The (100) surface plane of yttrium iron boride YFeB (P4/nmm, No. 129) (7.0 Å thick) was studied in GGA-PBEsol, where its surface energy γ equals 2.1 J/m^2.
The (100) surface of CaMgSb2 (Pmmn) (4.4 Å film) was studied in vdW-DF-cx (remark: doubtful: it includes the strain energy of another functional's geometry), where its surface energy γ equals 0.7 J/m^2.
Within GGA-PBEsol, the (010) surface plane of Al3CuGe2Sc2Y (Amm2, No. 38) (17.7 Å thick) is found to have a surface energy γ of 1.3 J/m^2.
The (010) surface of SrFeN2 (P21/c) (15.3 Å film) was studied in DFT-LDA (remark: doubtful: it includes the strain energy of another functional's geometry), where its surface energy γ equals 1.3 J/m^2.